Simulation summary

| crystal | space group | system | functional | calculated E_gap [eV] |
|---|---|---|---|---|
| Cu2HgSiS4 | Pc | [001]–[010] shear strain: +3% | r2SCAN+SOC | 1.02 |